Simulation summary

gas-phase DI channel e⁻ + MoS<sub>3</sub> → 2e⁻ + MoS<sub>2</sub>⁺ + S by ωB97M-V//ωB97X-D3(BJ) (remark: not checked against measurements; the double hybrid and the other functionals disagree) -> thermodynamic energy threshold E<sub>thr</sub> at 0 K 12.10 eV
Br⁻ production by DEA to gas-phase CrOBr with CrO as the neutral fragment by r²SCAN-D4//ωB97X-D3(BJ) (remark: not checked against measurements) -> thermodynamic energy threshold E<sub>thr</sub> at 0 K 0.47 eV
gas-phase dissociative electron attachment e⁻ + C5Me5H → C9H13 (SMILES CC1=C(C)C(C)=C(C)[CH]1) + CH3⁻, parent molecule: pentamethylcyclopentadiene by PBE0-D3(BJ)//ωB97X-D3(BJ) (remark: not checked against measurements) -> thermodynamic energy threshold E<sub>thr</sub> at 0 K 2.83 eV
dipolar dissociation (DD) channel e⁻ + RuHCl<sub>3</sub> → Cl⁻ + [RuHCl<sub>2</sub>]⁺ + e⁻ (gas phase) by CCSD(T)//ωB97X-D3(BJ) (remark: not checked against measurements; some of this molecule's thresholds have a large triples correction; a ground state's spin is unsure) -> thermodynamic energy threshold E<sub>thr</sub> at 0 K 8.62 eV
the gas-phase dissociative electron attachment e⁻ + HfH2Cl2 → HfHCl2 + H⁻ by r²SCAN-D4//ωB97X-D3(BJ) (remark: not checked against measurements) -> thermodynamic energy threshold E<sub>thr</sub> at 0 K 2.53 eV
gas-phase DI channel e⁻ + RuH(CO)<sub>4</sub> → 2e⁻ + Ru(CO)<sub>4</sub>⁺ + H by r²SCAN-D4//ωB97X-D3(BJ) (remark: not checked against measurements) -> thermodynamic energy threshold E<sub>thr</sub> at 0 K 10.07 eV
capture of a free electron by vapor-phase B(SiH<sub>3</sub>)<sub>2</sub> with dissociation to B(SiH<sub>3</sub>)⁻ + SiH<sub>3</sub> by r²SCAN-D4//ωB97X-D3(BJ) (remark: not checked against measurements) -> thermodynamic energy threshold E<sub>thr</sub> at 0 K 2.23 eV
gas-phase ion-pair formation e⁻ + FeCpEt(CO) → FeCpEt⁻ + CO⁺ + e⁻ by ωB97M-V//ωB97X-D3(BJ) (remark: not checked against measurements; the double hybrid and the other functionals disagree; a ground state's spin is unsure) -> thermodynamic energy threshold E<sub>thr</sub> at 0 K 14.14 eV